Simulation summary

* the reaction Ni(iPr-dad)2* → Ni(CH3CH(CH2)NCHCHNCH(CH3)CH3)(iPr-dad)* + H* on Al-terminated NiAl(100), iPr-dad: 1,4-diisopropyl-1,4-diazabutadiene: rev-vdW-DF2 C-H distance in the transition state (breaking bond) 1.55 Å, magnitude of the transition state's imaginary frequency (rigid slab) 1372 cm-1, net Bader charge on the adsorbate in the transition state -3.10 e, zero-point correction to the forward barrier -0.19 eV